DFT results

Q: What does r2SCAN give for orthorhombic YRhWO6 (P2_12_12_1)?
A: The ρ_calc is 7.45 g cm⁻³, the energy relative to the most stable decomposition products is 69 meV atom⁻¹ and the E_coh is 6.20 eV per atom.

Task: estimate the r²SCAN+rVV10 result for monoclinic AuTaO4 (P2_1/c).
Answer: ρ_calc 10.57 g cm⁻³, energy relative to the most stable decomposition products 84 meV atom⁻¹ and E_coh 5.74 eV per atom

Q: What does r2SCAN give for orthorhombic Al2O(P2O7) (Imm2)?
A: The ρ_calc is 1.74 g cm⁻³, the energy relative to the most stable decomposition products is 108 meV atom⁻¹ and the E_coh is 5.81 eV per atom.
When Al2O(P2O7) (phase not stated) is measured, the density is 2566 kg/m³, or 2.566 g/cm³ (298 K).

Task: estimate the r²SCAN+rVV10 result for orthorhombic Mg2NiP2 (Immm).
Answer: ρ_calc 3.02 g cm⁻³, energy relative to the most stable decomposition products 290 meV atom⁻¹, E_coh 3.55 eV per atom and DOS at the Fermi level 0.06 per eV per atom

Task: estimate the r2SCAN result for FeB-type HfB (Pnma) (spin-unpolarized).
Answer: ρ_calc 12.17 g cm⁻³, E_coh 7.07 eV per atom and DOS at the Fermi level 0.372 per eV per atom
In the lab, HfB (orthorhombic, Pnma) shows a density of 12.19 g/cm³ (theoretical density).

Task: estimate the r²SCAN+U+rVV10 result for trigonal BiCoGaO6 (P-31c).
Answer: ρ_calc 7.64 g cm⁻³ and energy relative to the most stable decomposition products 99 meV atom⁻¹

Task: estimate the r²SCAN+rVV10 result for orthorhombic GaTiAsO6 (Pnc2).
Answer: ρ_calc 5.57 g cm⁻³, energy relative to the most stable decomposition products 23 meV atom⁻¹ and E_coh 5.36 eV per atom

Q: What does r2SCAN give for hexagonal Be2InSi2N5 (P6_3mc)?
A: The ρ_calc is 4.48 g cm⁻³, the energy relative to the most stable decomposition products is 363 meV atom⁻¹ and the E_coh is 5.10 eV per atom.

Task: estimate the r2SCAN result for trigonal FeCoSb2 (P-3m1).
Answer: ρ_calc 8.38 g cm⁻³, energy relative to the most stable decomposition products 145 meV atom⁻¹, E_coh 3.61 eV per atom and DOS at the Fermi level 0.36 per eV per atom

Q: What does r2SCAN give for triclinic SrIn2WTe6 (P1)?
A: The ρ_calc is 6.07 g cm⁻³, the energy relative to the most stable decomposition products is 29 meV atom⁻¹, the E_coh is 3.47 eV per atom and the DOS at the Fermi level is 0.11 per eV per atom.

Task: estimate the r²SCAN+rVV10 result for PtMoO5 (P-1).
Answer: ρ_calc 7.97 g cm⁻³, energy relative to the most stable decomposition products 51 meV atom⁻¹ and E_coh 5.20 eV per atom

Task: estimate the r²SCAN+U result for monoclinic TlFeO(CO3) (P2_1/c).
Answer: ρ_calc 5.27 g cm⁻³ and energy relative to the most stable decomposition products 62 meV atom⁻¹

Q: What does r2SCAN give for triclinic Rb4KBaMg8Ga8(NO)F48·2H2O (P1)?
A: The ρ_calc is 3.46 g cm⁻³, the energy relative to the most stable decomposition products is 23 meV atom⁻¹ and the E_coh is 4.42 eV per atom.

Task: estimate the r²SCAN+rVV10 result for triclinic Au2O3Se3S (P1).
Answer: ρ_calc 6.60 g cm⁻³, energy relative to the most stable decomposition products -8 meV atom⁻¹ and E_coh 3.60 eV per atom

Task: estimate the r2SCAN result for triclinic ScMoO2 (P-1).
Answer: ρ_calc 5.83 g cm⁻³, energy relative to the most stable decomposition products 145 meV atom⁻¹, E_coh 6.50 eV per atom and DOS at the Fermi level 0.11 per eV per atom

Task: estimate the r²SCAN+rVV10 result for Sc3InSe6 (P-6m2).
Answer: ρ_calc 4.58 g cm⁻³, energy relative to the most stable decomposition products 222 meV atom⁻¹ and E_coh 4.58 eV per atom

Task: estimate the r²SCAN+U result for orthorhombic Ba2Ni2O5 (Aea2).
Answer: ρ_calc 4.68 g cm⁻³ and energy relative to the most stable decomposition products 191 meV atom⁻¹

Q: What does r2SCAN give for CuReN2 (P63/mmc)?
A: The ρ_calc is 10.80 g cm⁻³, the energy relative to the most stable decomposition products is -127 meV atom⁻¹ and the E_coh is 5.42 eV per atom.

Q: What does r2SCAN give for cubic Ba3Al2Ir2O12 (Pn-3m)?
A: The ρ_calc is 7.30 g cm⁻³, the energy relative to the most stable decomposition products is 160 meV atom⁻¹ and the E_coh is 5.36 eV per atom.

Q: What does PBEsol give for orthorhombic Fe3Zn3C (Pbcm)?
A: The ρ_calc is 8.23 g cm⁻³, the energy relative to the most stable decomposition products is 37 meV atom⁻¹ and the DOS at the Fermi level is 0.62 per eV per atom.

Q: What does r2SCAN give for trigonal InTaN (P3m1)?
A: The ρ_calc is 10.92 g cm⁻³, the energy relative to the most stable decomposition products is 353 meV atom⁻¹, the E_coh is 5.60 eV per atom and the DOS at the Fermi level is 0.49 per eV per atom.

Task: estimate the r2SCAN result for tetragonal CdZn4O5 (I-4).
Answer: ρ_calc 6.00 g cm⁻³, energy relative to the most stable decomposition products 33 meV atom⁻¹ and E_coh 3.64 eV per atom

Task: estimate the PBEsol result for TiVAl4 (I41md).
Answer: ρ_calc 3.84 g cm⁻³, energy relative to the most stable decomposition products 41 meV atom⁻¹ and DOS at the Fermi level 0.66 per eV per atom

Q: What does r2SCAN give for orthorhombic Cs2NaAlBi2 (Ibam)?
A: The ρ_calc is 5.12 g cm⁻³, the energy relative to the most stable decomposition products is -61 meV atom⁻¹ and the E_coh is 2.30 eV per atom.

Q: What does r2SCAN give for Sc2Sn (P63/mmc)?
A: The ρ_calc is 5.09 g cm⁻³, the energy relative to the most stable decomposition products is 32 meV atom⁻¹, the E_coh is 4.41 eV per atom and the DOS at the Fermi level is 0.46 per eV per atom.

Task: estimate the r2SCAN result for monoclinic Ga7B3 (P2_1/m).
Answer: ρ_calc 5.11 g cm⁻³, energy relative to the most stable decomposition products 67 meV atom⁻¹, E_coh 3.78 eV per atom and DOS at the Fermi level 0.14 per eV per atom

Task: estimate the r2SCAN result for orthorhombic La2FeSn4 (Amm2).
Answer: ρ_calc 7.08 g cm⁻³, energy relative to the most stable decomposition products 47 meV atom⁻¹, E_coh 4.23 eV per atom and DOS at the Fermi level 0.44 per eV per atom

Task: estimate the r²SCAN+U result for monoclinic Zn3NiO4 (Cm).
Answer: ρ_calc 5.65 g cm⁻³ and energy relative to the most stable decomposition products 84 meV atom⁻¹

Q: What does r²SCAN+rVV10 give for tetragonal AgCu2AsO4 (P-42_1c)?
A: The ρ_calc is 6.08 g cm⁻³, the energy relative to the most stable decomposition products is 97 meV atom⁻¹ and the E_coh is 4.05 eV per atom.

Q: What does r²SCAN+rVV10 give for monoclinic BeAl2Ge2As4 (C2)?
A: The ρ_calc is 4.38 g cm⁻³, the energy relative to the most stable decomposition products is 21 meV atom⁻¹ and the E_coh is 3.88 eV per atom.

Q: What does r2SCAN give for cubic ScGa3O6 (Ia-3)?
A: The ρ_calc is 5.57 g cm⁻³, the energy relative to the most stable decomposition products is 81 meV atom⁻¹ and the E_coh is 5.41 eV per atom.

Q: What does r²SCAN+U give for monoclinic BiFe10O16 (C2/m)?
A: The ρ_calc is 5.39 g cm⁻³ and the energy relative to the most stable decomposition products is 124 meV atom⁻¹.